Computed values

## Fe3Ga2, (10-11) film, about 8 Å thick
r2SCAN results
total magnetic moment per atom: 1.44 μB per atom

## Co5Ga4Al (P4/mmm), (101) surface, 5.6 Å film
PBEsol results
total magnetic moment per atom: 0.27 μB per atom

## MnSi2 (001) surface (No. 139), d_slab = 14.6 Å
LDA results
total magnetic moment per atom: 0.14 μB per atom

## NaMoIn2F6 (No. 123)
HSE06 results
total magnetic moment per atom: 0.30 μB per atom

## CoNi (P-6m2), (11-20) surface, 3.7 Å film
BEEF-vdW results
total magnetic moment per atom: 1.31 μB per atom

## AgNiO2, (100) slab, ≈10-Å-thick layer with the outermost O substituted by Se, indices in the ordered crystal's lattice basis
PBEsol results
total magnetic moment per atom: 0.10 μB per atom

## Fe2PdAl2B2 (100) surface (No. 65), d_slab = 7.2 Å
PBEsol results
total magnetic moment per atom: 0.34 μB per atom

## Mg5PrY2 (No. 69)
PBEsol results
total magnetic moment per atom: 0.29 μB per atom

## UPt3 (P63/mmc), (0001) surface, 5.0 Å film
PBEsol results
total magnetic moment per atom: 0.37 μB per atom

## FeB4 (10-10) surface (No. 194), d_slab = 9.9 Å
r2SCAN results
total magnetic moment per atom: 0.28 μB per atom

## VNbO4 (010) surface (No. 60), d_slab = 17.2 Å
PBEsol results
total magnetic moment per atom: 0.33 μB per atom

## Mn6Co5Ga (010) surface (No. 65), d_slab = 18.1 Å
r2SCAN results
total magnetic moment per atom: 2.38 μB per atom

## UO2Br (Cmcm), sheet, 2 layers
LDA+U+SOC results
remark: doubtful: differences from other cells or methods may come from unequal k-meshes, smearings or other settings
total magnetic moment per atom: 0.10 μB per atom

## Zr2FeIn (110) surface (No. 123), d_slab = 11.1 Å
PBEsol results
total magnetic moment per atom: 0.00 μB per atom

## CrIr2 (10-10) surface (No. 189), d_slab = 18.5 Å
PBEsol results
total magnetic moment per atom: 0.15 μB per atom

## Ni7Al (I4/mmm), (100) surface, 8.7 Å film
HSE06 results
remark: doubtful: the cells may be in different spin or electronic states, so their differences needn't come from the stated change
total magnetic moment per atom: 0.68 μB per atom